Q: What does PBEsol give for SrCa6 (R-3)?
A: The volume per atom is 41.7 Å³/atom.

Q: What does r2SCAN give for neutral Cᵢ in Pt₃Cu₈ (C2/m, monoclinic) (supercell of 33 atoms)?
A: The maximum host-atom displacement is 0.135 Å.

Q: What does PBEsol+D3 give for Mg_Sb (site 2 of 3) in a sheet of BiSb₃SeTe₅ (1 out of 6) (remark: doubtful)?
A: The work function is 5.26 eV.

Task: estimate the HSE06 result for neutral Nᵢ in Mg₂TaPd₉ (P4/mmm, tetragonal) (24-atom cell, chemical potentials of the pure elements) (remark: doubtful: it includes the strain energy of another functional's geometry).
Answer: E_form 1.39 eV